First-principles data

compound  case  functional  remark  r(N-H) [Å]  length of the N-Si bond to the adsorbed species [Å]  H-bond distance as acceptor, measured to the H on the donor N [Å]  hydrogen-bond distance from the donated H to the N acceptor [Å]
Si$_{3}$N$_{4}$(0001) (β phase, NH$_{2}$: 6.0 nm⁻², NH: 6.0 nm⁻²)  surface N atom (bonded to 2 H, and to Si of the adsorbate; accepting an H bond from N, donating an H bond to N; 0.9 Å above the adsorbate-free surface's top heavy atom) beside reacted SiCl2 (turned into Cl2H2NSi (with NH2 from the slab, on Si)), adsorbed at an areal density of 0.67/nm²  r2SCAN+rVV10  other products may be lower  1.01  1.71  2.22  2.34